Q: What does r²SCAN+rVV10 on rescaled rev-vdW-DF2 geometries give for Hf in place of one Si atom in the top plane of the Si-terminated TaSi2(10-12) surface (remark: the same calculation in rev-vdW-DF2 missed its lab check on pure metals)?
A: The substitution energy (Hf taken from solid Hf, Si returned to solid Si) is 1.29 eV and the segregation energy (from the like site 4.2 Å deep, negative if this site is favored) is -0.31 eV.

Task: estimate the rev-vdW-DF2 result for Ga on S's site in free-standing monolayer 2H-MoS2 (remark: not checked against measurements).
Answer: formation energy when neutral (from solid Ga and α-S) 3.06 eV

Task: estimate the DFT-PBEsol result for the band of the antisymmetric Hf-N stretch of N bonded to two C and Hf (mixed with the rock of CH3 bonded to N; one mode per cell) at the reacting site after the step N-H* + Hf(NMe2)4 → N-Hf(NMe2)3* + HNMe2 on NH₂/H-terminated AlN(101̄0) (one NH₂ on each surface Al, one H on each surface N) (A_cell = 0.9 nm²) (remark: the product may have lower forms).
Answer: mean length of the stretching bonds 2.083 Å

Q: What does LAK on r²SCAN geometries give for an In atom (bonded to 6 O; 3.31 Å from the defect) at an O vacancy holding one H (charge -1; as H on metal; the missing O was bonded to 4 In; nearest metals In at 1.7 Å, In at 1.9 Å, In at 2.2 Å, In at 3.1 Å and In at 3.7 Å) in amorphous In-Ga-Zn oxide (In:Ga:Zn = 10:1:1) (remark: such values missed their lab check, which had only other elements; a learned potential made the glass; it may ionize in a larger cell; metals trap two of the electrons, and in HSE06 such forms are almost never as stable as charge +1)?
A: The quadrupole coupling C_Q of ¹¹⁵In is 154 MHz.

Q: What does optB88-vdW//r²SCAN+rVV10 give for the reaction [C4H9S]* + MoO2Cl2 → Cl* + [C4H9S]MoO2Cl* at a full inhibitor layer of butanethiol (bound by BuSH → C4H9S* + ½ H2; 5.7 per nm²), less one molecule per cell, on clean Ru(0001) surface (slab cell with a surface area of 1.57 nm²) (remark: not checked against measurements; from a constrained structure, not a true saddle; the top may be a constrained point on the way into the layer)?
A: The transition-state energy (relative to the separated reactants) is -0.08 eV.

Task: estimate the PBEsol (partly with r²SCAN force constants) + T-matrix and Boltzmann transport result for substitutional cerium in cubic diamond (C) (defects of charge +2, ignoring scattering from mobile carriers) (remark: the same calculation in r2SCAN missed its lab check on dopants that give free carriers; rough, as it's largely extrapolated to long waves; from a small supercell, whose images affect the defect strongly).
Answer: lattice thermal conductivity at 300 K (1e21 defects/cm³) 87.0 W/(m K)

Q: What does LAK on r²SCAN geometries give for a Ga atom (bonded to 5 O; 2.50 Å from the defect) at interstitial H (charge -1; as a hydroxyl; nearest metals Ga at 2.5 Å, Ga at 2.5 Å, Ga at 2.7 Å, Ga at 3.0 Å and Ga at 3.1 Å) in indium gallium oxide (amorphous, 1 In per 5 Ga) (remark: such values missed their lab check; a learned potential made the glass; metals trap two of the electrons, and in HSE06 such forms are almost never as stable as charge +1; includes a lasting rearrangement of the glass)?
A: The quadrupole coupling C_Q of ⁷¹Ga is 19.2 MHz.

Q: What does PBEsol ΔSCF on r²SCAN+rVV10 geometries give for a surface Zr atom (bonded to 6 O, and to Cl of the adsorbate; 1.1 Å below the adsorbate-free surface's top heavy atom) beside the adsorbed product of the step O-H* + HfCl4 → O-HfCl3* + HCl on hydroxylated monoclinic ZrO2(001), with 7.5 bridging OH per nm² (coverage 0.93 per nm²) (remark: its lab check passed, but had no case like this; its calibration, in a metal, may not carry over; the product may have lower forms; less sure for a transition metal in a compound)?
A: The core-level Zr 3d5/2 binding energy (from the vacuum level of the adsorbate-free surface, calibrated to one measured line) is 186.20 eV.

Q: What does harmonic transition-state theory on RPBE//rev-vdW-DF2 give for CH₃* → CH₂* + H* on Al/Ir-terminated IrAl(110)?
A: The log10 of the forward rate constant in s⁻¹ (200 °C) is 7.0, the log10 of the forward rate constant in s⁻¹ (300 °C) is 7.8, the log10 of the forward rate constant in s⁻¹ (400 °C) is 8.5 and the log10 of the backward rate constant in s⁻¹ (300 °C, per site at unit coverages) is 8.3.

Task: estimate the ωB97X-D3(BJ) result for gaseous Ru(MeCp)(NH2)⁺ (doublet, cation of: amido(methylcyclopentadienyl)ruthenium).
Answer: shortest Ru-C distance (center to ligand) 2.093 Å, longest Ru-C distance (center to ligand) 2.273 Å, Ru-N distance 1.857 Å and MeCp-Ru-N angle 137 degrees

Q: What does PBEsol on r²SCAN geometries give for the coherent twin boundary on (112) in Mo in Im-3m (under 2% tensile biaxial strain in the plane) (remark: not checked against measurements)?
A: The fault energy is 613 mJ/m².

Q: What does DFT (r2SCAN) give for a Zn atom (bonded to 5 O; 3.39 Å from the defect) at an O vacancy (charge 0; the missing O was bonded to 1 In and 3 Ga; nearest metals Ga at 1.4 Å, Ga at 1.5 Å, Ga at 2.4 Å, In at 2.4 Å and Ga at 3.2 Å) in amorphous In-Ga-Zn oxide (In:Ga:Zn = 1:3:2) (remark: not checked against measurements; a learned potential made the glass; with the core hole its sign may differ)?
A: The initial-state Zn 1s binding-energy shift (relative to its element's mean in the defect-free film) is 0.16 eV and the initial-state Zn 1s binding-energy shift (relative to the same atom without the defect) is 0.01 eV.

Task: estimate the DFT (r2SCAN) result for the oxygen-oxygen pair (Oᵢ–Oᵢ) in β-Si₃N₄ in P6₃/m (charge -1, C1 symmetry, atom: the defect's O with the shorter distance to its nearest Si, with 2 Si as neighbours).
Answer: bond angle Si-O-Si 110 degrees

Task: estimate the r²SCAN on HSE06 geometries result for an yttrium vacancy in cubic Y₂O₃ (charge 0, spin 1/2, on the Y site with 6 O at a mean 2.28 Å, about C2 symmetry, nucleus: O with 1 O at 1.32 Å and 2 Y at 2.57 to 2.61 Å, with the most spin, mean of 2 alike).
Answer: net spin on the atom (in its Voronoi cell) 0.467 electrons

Q: What does rev-vdW-DF2 give for HF adsorbed on the Ni/Si termination of NiSi(111)?
A: The F-H bond length within the adsorbate is 0.95 Å.

Task: estimate the DFT (r2SCAN) result for a Zn atom (bonded to 3 O; to 4 O without the defect; 2.11 Å from the defect) at an O vacancy (charge 0; the missing O was bonded to 2 In and 2 Zn; nearest metals Zn at 1.6 Å, In at 2.0 Å, Zn at 2.1 Å, In at 2.3 Å and Zn at 3.4 Å) in amorphous In-Zn oxide (In:Zn = 1:1) (remark: not checked against measurements; a learned potential made the glass; it may ionize in a larger cell; with the core hole its sign may differ).
Answer: initial-state Zn 1s binding-energy shift (relative to its element's mean in the defect-free film) 1.12 eV and initial-state Zn 1s binding-energy shift (relative to the same atom without the defect) 0.81 eV

Task: estimate the r²SCAN+rVV10 result for the reaction O-H* + Hf(NMe2)4 → O-Hf(NMe2)3* + HNMe2 (Hf(NMe2)4 = tetrakis(dimethylamido)hafnium) at a full inhibitor layer of (diethylamino)trimethylsilane (bound by SiMe3(NEt2) + H* → SiC3H9* + C4H11N; 2.5 per nm²) on a-HfO₂ (6.7 OH/nm²) (slab cell with a surface area of 1.19 nm²) (remark: not checked against measurements; one patch of a glass that a learned potential made; the top may be a constrained point on the way into the layer).
Answer: transition-state energy (relative to the separated reactants) 0.75 eV, activation barrier (from the adsorbed state) 1.63 eV and shift of the transition-state energy by the inhibitor (inhibited less uninhibited surface, each at its best site) 2.80 eV

Q: What does binary-encounter-Bethe (BEB) theory on Hartree-Fock orbitals with an ωB97M-V threshold give for gaseous GaH3(NHMe2) (name: (dimethylamine)trihydridogallium) (remark: not checked against measurements)?
A: The electron-impact ionization rate coefficient (Maxwellian electrons, kT = 2 eV) is 3.6e-16 m³/s, the electron-impact ionization rate coefficient (Maxwellian electrons, kT = 3 eV) is 2.8e-15 m³/s, the electron-impact ionization rate coefficient (Maxwellian electrons, kT = 5 eV) is 1.7e-14 m³/s and the electron-impact ionization rate coefficient (Maxwellian electrons, kT = 10 eV) is 8.5e-14 m³/s.

Task: estimate the r²SCAN+rVV10 result for tetragonal P42/nmc ZrO₂ co-doped with Y on 6.25% of cation sites and F on 3.12% of anion sites (zero stress, one Zr₃₀Y₂O₆₂F₂ special quasirandom structure (SQS)) (remark: this method missed its lab check).
Answer: mean static permittivity (at fixed strain) 48.1, lowest principal static permittivity (at fixed strain) 18.9, middle principal static permittivity (at fixed strain) 61.4 and highest principal static permittivity (at fixed strain) 64.0

Q: What does rev-vdW-DF2 give for a van der Waals stack of 5 WSe₂ monolayers in AbA-BcB-AbA-BaB-AcA registry (stacking notation starts at the bottom, capitals mark anions) (remark: not checked against measurements)?
A: The mean electrostatic potential at layer 2's atoms minus layer 1's (from the bottom) is -40.8 mV, the mean electrostatic potential at layer 3's atoms minus layer 2's (from the bottom) is 50.6 mV, the mean electrostatic potential at layer 4's atoms minus layer 3's (from the bottom) is -0.1 mV and the mean electrostatic potential at layer 5's atoms minus layer 4's (from the bottom) is -61.1 mV.

Task: estimate the ωB97M-V without VV10//ωB97X-D3(BJ) result for gaseous SnMe(OMe) (name: methoxo(methyl)tin).
Answer: dipole moment 1.25 D

Q: What does ωB97M-V//ωB97X-D3(BJ) give for gaseous IrOCl4 (name: tetrachlorooxoiridium)?
A: The Ir 5d share of the extra electron's orbital in the relaxed anion is 45 %, the Cl 3p share of the extra electron's orbital in the relaxed anion is 30 %, the O 2p share of the extra electron's orbital in the relaxed anion is 25 % and the root-mean-square radius of the extra electron's orbital in the relaxed anion is 1.8 Å.

Task: estimate the DFT (r2SCAN) result for an O atom (bonded to 2 In, 1 Ga and 1 Zn; 3.38 Å from the defect) at interstitial H (charge -1; as a hydroxyl; nearest metals Ga at 2.3 Å, Zn at 2.5 Å, In at 2.7 Å, In at 2.8 Å and Zn at 2.8 Å) in a-In–Ga–Zn–O with cation ratio In:Ga:Zn = 2:1:1 (remark: such values missed their lab check; a learned potential made the glass; it may ionize in a larger cell; metals trap two of the electrons, and in HSE06 such forms are almost never as stable as charge +1; includes a lasting rearrangement of the glass).
Answer: quadrupole coupling C_Q of ¹⁷O -3.51 MHz and field-gradient asymmetry η 0.38

Task: estimate the hybrid DFT (HSE06) result for a vacancy of O next to a vacancy of Zn in wurtzite ZnO in P63mc (charge +1, spin 1/2, about C1 symmetry, nucleus: O with 3 Zn at 1.89 to 1.90 Å, 3.5 Å from the atom with the most spin).
Answer: principal ¹⁷O hyperfine value (smallest in size) -0.01 MHz, principal ¹⁷O hyperfine value (middle in size) -0.02 MHz, principal ¹⁷O hyperfine value (largest in size) -10.4 MHz and core-polarization part of the isotropic ¹⁷O hyperfine coupling 2.89 MHz

Task: estimate the PBEsol at r²SCAN's lattice result for C on O's site next to Hf on Al's site in alpha-Al2O3 in R-3c (charge -1, C1 symmetry, local vibrational mode: the highest of 2) (remark: its lab check passed, but had no case like this).
Answer: harmonic wavenumber 1040 cm-1

Q: What does DFT (r2SCAN) give for a Zn atom (bonded to 3 O at 1.88 to 1.93 Å) in low-density amorphous structure of InGaZnO₄ at 4.75 grams per cubic centimetre (defect-free quenched configuration #6) (remark: such values missed their lab check; a learned potential made the glass)?
A: The quadrupole coupling C_Q of ⁶⁷Zn is 52.3 MHz and the field-gradient asymmetry η is 0.25.

Task: estimate the ωB97M-V/C-PCM//B3LYP-D4 result for the wet-etch step in which aqueous H₃O⁺ hydrolyzes the Si-C bond of a Si(OH)F₂-CH₂SiH₃ cluster representing SiC or SiCO (plus 3 explicit H2O, etchant conc. 1 M, proceeding associatively) (remark: this method missed its lab check; probably too high, as the hydronium must stay beside the bond).
Answer: Gibbs energy barrier at 25 °C (largest rise from the reactants or any minimum reached first) 198.1 kJ/mol and log10 of the Eyring rate per bond in s⁻¹ (25 °C, 1 mol/L of etchant) -21.9

Q: What does DD-r²SCAN give for a technetium-on-gallium substitution in 3C-GaP (total magnetic moment 1 μB for q = +1 and 0 μB for q = 0)?
A: The mass-weighted displacement ΔQ between the charge states (+1/0) is 0.98 amu^½ Å and the largest displacement of an atom between the charge states (+1/0) is 0.03 Å.

Task: estimate the PBEsol ΔSCF on HSE06 geometries result for an In atom (bonded to 5 O at 2.00 to 2.34 Å; 3.4 Å from the defect's centre; 0.6 Å into the amorphous SiO2 from the interface) at an O vacancy (charge +2; 1.3 Å into the amorphous InGaZnO4 from the interface) in a stack of amorphous SiO2 on amorphous InGaZnO4 (remark: atoms' shifts narrowly missed their lab check; one small model of the interface; includes a wider rearrangement of the stack; atoms move off their sites; includes this model's interface dipole).
Answer: final-state (screening) part of the In 3d shift (relative to the mean line inside the amorphous InGaZnO4 without the defect) 0.24 eV

Q: What does r²SCAN molecular dynamics give for a recoiling Si atom in Si in Fd-3m (bonded to 4 Si, 144-atom cell at 0 K, kicked along [0.33 0.32 1], 30° from pointing at a bonded neighbour, on a line that passes 1.2 Å from the Si atom 2.0 Å ahead, one trajectory after a recoil of 24.8 eV)?
A: The kinetic energy of the struck atom (at 3.47 fs) is 23.14 eV, the kinetic energy of the struck atom (at 5.28 fs) is 20.79 eV, the kinetic energy of the struck atom (at 7.2 fs) is 17.41 eV, the kinetic energy of the struck atom (at 11.67 fs) is 11.82 eV, the kinetic energy of the struck atom (at 16.75 fs) is 11.07 eV and the kinetic energy of the struck atom (at 24.58 fs) is 10.47 eV.

Q: What does r²SCAN+rVV10 give for one CO2 molecule in phosphorus-doped oxide (PSG) with 1 P per 8 Si (Si₃₂P₄O₇₄ cell) (at the transition state in the bottleneck of one simulation cell, within a ring of 12 Si and 12 O, centered 2.03 Å from the nearest atom of the unperturbed glass, shortest contact C···O 2.42 Å) (remark: the glass is a bond-switching model)?
A: The Bader charge of the molecule is -0.03 e, the longest bond length in the molecule is 1.169 Å, the largest displacement of an atom of the glass is 0.50 Å and the strain energy of the glass is 0.39 eV.

Task: estimate the DFT (LDA) result for wurtzite-structure GaN containing 16.7 at.% magnesium and 16.7 at.% hafnium relative to total cations (0 GPa, one Ga₃₂Mg₈Hf₈N₄₈ quasirandom supercell, spatially uniform +P to −P switching through P6_3/mmc) (remark: the same calculation in r2SCAN+rVV10 missed its lab check; real films switch at far lower fields).
Answer: intrinsic coercive field from the path's steepest slope (forward) 20.7 MV/cm and intrinsic coercive field from the path's steepest slope (backward) 21.6 MV/cm